Computed values

r²SCAN predicts that Mn<sub>3</sub>FeAl<sub>2</sub>B<sub>4</sub> in Cm, no. 8 (remark: doubtful) has a formation energy per atom of -0.4 eV per atom. r²SCAN gives ScCuSSe in C2/m, no. 12 a formation energy per atom of -1.4 eV per atom. HSE06 gives KAuSe in Cmcm a formation energy per atom of -0.8 eV per atom. PBEsol gives Cs<sub>2</sub>TiClBr<sub>5</sub> in I4mm, no. 107 a formation energy per atom of -1.7 eV per atom. LDA predicts that Sc<sub>8</sub>Sn<sub>3</sub>GeSe<sub>4</sub> in R-3m, no. 166 (remark: doubtful: it includes the strain energy of another functional's geometry) has a formation energy per atom of -1.2 eV per atom. PET-OMat-S (machine-learned potential) gives La<sub>4</sub>PtNiPd<sub>2</sub> in Pmm2, no. 25 a formation energy per atom of -0.8 eV per atom. vdW-DF2 predicts that ZrRhGe in Pnma, no. 62 (remark: doubtful: it includes the strain energy of another functional's geometry) has a formation energy per atom of -0.6 eV per atom. PBEsol gives Ba<sub>2</sub>Pb<sub>6</sub>Se<sub>5</sub>S<sub>3</sub> in I4/mmm, no. 139 a formation energy per atom of -0.9 eV per atom. r²SCAN predicts that InGa<sub>2</sub>As<sub>2</sub>Sb in I-4m2, no. 119 has a formation energy per atom of -0.3 eV per atom. PBEsol gives YNbSi in I4/mmm, no. 139 a formation energy per atom of -0.7 eV per atom. PBEsol+D3(BJ) gives Sb<sub>3</sub>As<sub>5</sub>Te<sub>6</sub> in Pm, no. 6 (remark: doubtful: it includes the strain energy of another functional's geometry) a formation energy per atom of 0.0 eV per atom. PET-MAD-S 1.6 (machine-learned potential) gives a two-dimensional (2D) nanosheet of HfZrNbS<sub>6</sub> in P312, no. 149 (1-layer-thick film) (remark: doubtful: it includes the strain energy of another functional's geometry) a formation energy per atom of -1.6 eV per atom. r²SCAN predicts that Ti<sub>6</sub>Co<sub>2</sub>NiPd<sub>3</sub> in Cmmm, no. 65 has a formation energy per atom of -0.4 eV per atom. PET-MAD-S 1.6 (machine-learned potential) gives rock salt LiI a formation energy per atom of -1.5 eV per atom. When LiI (Fm-3m) is measured, the formation enthalpy is -64.8 kcal/mol (single crystal, 298 K). LDA predicts that LaPd4In2 in I4/mmm (remark: doubtful: it includes the strain energy of another functional's geometry) has a formation energy per atom of -0.7 eV per atom. PBEsol predicts that Laves phase Mg<sub>2</sub>Cu<sub>3</sub>Si has a formation energy per atom of -0.3 eV per atom. LDA gives Au2Cu2Sn3Bi in P3m1 (remark: doubtful: it includes the strain energy of another functional's geometry) a formation energy per atom of 0.0 eV per atom. r²SCAN gives ScNbP in Pnma, no. 62 a formation energy per atom of -1.2 eV per atom. WC predicts that NbAu<sub>2</sub>Zn<sub>3</sub> in P4/mmm, no. 123 (remark: doubtful: it includes the strain energy of another functional's geometry) has a formation energy per atom of -0.2 eV per atom. AM05 gives ZrTa<sub>2</sub>Nb<sub>3</sub> in P4/mmm, no. 123 (remark: doubtful: it includes the strain energy of another functional's geometry) a formation energy per atom of 0.0 eV per atom. SCAN+rVV10 predicts that Sb<sub>2</sub>Te<sub>5</sub> in C2/m, no. 12 has a formation energy per atom of 0.0 eV per atom. HSE06 gives NaAuI<sub>3</sub> in C2/m, no. 12 a formation energy per atom of -0.7 eV per atom. HSE06 predicts that Mn<sub>2</sub>AuC in R-3m, no. 166 has a formation energy per atom of 0.1 eV per atom. HSE06 gives Ru2Co5Ni3 in P3m1 (remark: doubtful) a formation energy per atom of 0.0 eV per atom. HSE06 gives YFe4As2 in P42/mnm (remark: doubtful: it includes the strain energy of another functional's geometry) a formation energy per atom of -0.3 eV per atom. PET-OMat-S (machine-learned potential) gives Fe<sub>5</sub>PtPd<sub>3</sub>Ni in P4mm, no. 99 a formation energy per atom of -0.1 eV per atom. r²SCAN predicts that AuSnBi in P3m1 (remark: doubtful: it includes the strain energy of another functional's geometry) has a formation energy per atom of 0.0 eV per atom. HSE06 gives KRbCd2Ir2Cl12 in C2 a formation energy per atom of -1.2 eV per atom. revTPSS predicts that Cu<sub>3</sub>NiTe<sub>4</sub> in P-43m, no. 215 (remark: doubtful: it includes the strain energy of another functional's geometry) has a formation energy per atom of 0.0 eV per atom. r2SCAN+D3(BJ) predicts that MnS<sub>2</sub>O<sub>6</sub>F<sub>2</sub> in P-3, no. 147 has a formation energy per atom of -1.8 eV per atom. HSE06 predicts that PdPb<sub>2</sub> in I4/mcm, no. 140 has a formation energy per atom of -0.3 eV per atom. BLYP gives SrPd2Si2 in I4/mmm (remark: doubtful: it includes the strain energy of another functional's geometry) a formation energy per atom of -0.6 eV per atom.